Simulation summary

We ran r2SCAN+rVV10 on Zn4MnTe4Se (I-4) and found that its highest mode slope is 7.5 cm-1/GPa, its highest mode Gruneisen parameter is 1.91, its least Gruneisen parameter of modes from 50 cm-1 is -1.0 and its bulk modulus is 53 GPa.

When BaTm2S4 (Pnma) (at 600 K) is calculated with r2SCAN+rVV10, the median free path (heat carriers) is 22 nm, the median speed (heat carriers) is 2.2 km/s and the median lifetime (heat carriers) is 9.7 ps.